Calculated properties

According to transition-state theory on optB88-vdW//r²SCAN+rVV10, the reaction Ru(tmm)(CO)3 → Ru(tmm)(CO)2* + CO (Ru(tmm)(CO)3 = tricarbonyl(trimethylenemethane)ruthenium) at a full inhibitor layer of 1,3-dimethylimidazol-2-ylidene (bound by IMe + H* → C5H9N2*; 0.7 per nm²) on methylated amorphous SiO2 (a model of SiOCH), with 2.8 Si-CH3 and 1.4 OH per nm² (1.45 nm² cell, gas at 10 Pa) (remark: not checked against measurements; an unconfirmed saddle; one patch of a glass that a learned potential made; the slab may have a lower form; with estimated vibrations) has a common logarithm of the net per-site reaction rate in s⁻¹ at 150 °C, competition from other reactions ignored of -11.8, a common logarithm of the net per-site reaction rate in s⁻¹ at 250 °C, competition from other reactions ignored of -9.7 and a common logarithm of the net per-site reaction rate in s⁻¹ at 350 °C, competition from other reactions ignored of -8.2.
At the HSE06 on r²SCAN geometries level, an In atom (neighbours O at 2.10, 2.11, 2.15, 2.27 and 2.34 Å; H at 1.89 Å; nearest metal Zn at 2.93 Å; 1.89 Å from the defect) at interstitial H (charge -1; as H on metal; nearest metals In at 1.9 Å, In at 1.9 Å, In at 2.4 Å, Zn at 2.7 Å and In at 3.0 Å) in a-InGaZnO (In:Ga:Zn = 10:1:1) (remark: such values missed their lab check, which had only other elements; a learned potential made the glass; usually not the lowest form at this charge) shows a ¹¹⁵In quadrupolar coupling constant C_Q of 279 MHz and a quadrupolar asymmetry parameter ηQ of 0.34.